Compound	Symmetry	Case	Functional	Remark	Result
DyRuBeSi	P21/m	-	DFT (r2SCAN)	4f moments left out	magnetization M 0.00 μ_B/atom
tetragonal Mn3Co4Al	I4/mmm	(104) face	DFT (r2SCAN)	-	work function Φ 4.26 eV
monoclinic Pt8GaAlGe6	Pm	-	DFT (r2SCAN)	-	density 13.42 g/cm³; energy above the convex hull of competing phases -3 meV atom⁻¹; cohesive energy 5.29 eV per atom
tetragonal PbHg6Al8Te20	I-4	-	r²SCAN+rVV10	-	density 6.05 g/cm³; energy above the convex hull of competing phases 32 meV atom⁻¹; cohesive energy 2.88 eV per atom